Calculated properties

AuCa (Cmcm, orthorhombic) by r2SCAN -> calculated density 6.995 g cm⁻³, average nearest-neighbor distance 2.884 Å, lattice parameter a 5.630 Å, b 8.103 Å, c lattice constant 4.934 Å, average of the 5 shortest interatomic distances from the Ca site 3.020 Å
RhPt5 (C2/m) by r2SCAN -> lowest optical phonon frequency at Γ (imaginary shown as negative) 65.81 cm⁻¹
Zr2N2Se (C2/m, monoclinic) by r2SCAN -> maximum zone-centre phonon frequency ω_max of the modelled cell 669.1 cm⁻¹
lithium hexafluoroantimonate (Fm-3m, cubic) by mTASK -> conduction-band effective mass 1.98 mₑ
Na2PbSnCl6 (R3, rhombohedral), -3% uniaxial strain along [0001] by AM05 -> strain energy 1.357 meV/atom, uniaxial stress (+ tensile, − compressive) -0.420 GPa
Mg5ZnO6 (P4/mmm, tetragonal), +1% biaxial strain in the (001) plane by mTASK -> theoretical E_g (direct) 5.715 eV
AlB7N8 (P3m1, trigonal) by PBEsol (remark: without LO-TO splitting) -> highest optical phonon frequency at Γ 1256 cm⁻¹
MgZrCuAg (F-43m, cubic) by PET-OMAD-S (machine-learned potential) -> cell volume per atom 17.2 Å^3/atom
AgBiF4 (I41/amd) by PBEsol+D3 (remark: without LO-TO splitting) -> highest optical phonon frequency at Γ 424 cm⁻¹
BaCaOSe (P63mc) by LC-ωPBE -> K_0 48 GPa
Nb2Mn (I4/mcm) by r2SCAN+rVV10 -> density of states within about 0.2 eV of the Fermi energy 1.030 states/eV per atom, degree of spin polarisation around E_F -8.02 %, maximum atom-resolved spin moment 2.219 μB
CoNi2 (Fmmm) by PET-OMat-S (machine-learned potential) -> cell volume per atom 10.8 Å^3/atom
Ba4N2FCl (R-3m, rhombohedral) by HSE06 -> theoretical E_g 1.95 eV
FeCoSi2 (P4/mmm) by HSE06 (remark: without LO-TO splitting) -> highest optical phonon frequency at Γ 372 cm⁻¹
Ba2ZnCuAl6 (R-3m, rhombohedral) by HISS -> theoretical E_g 0.00 eV
TaNbW10 (P-1) by PBEsol -> cell volume per atom 15.9 Å^3/atom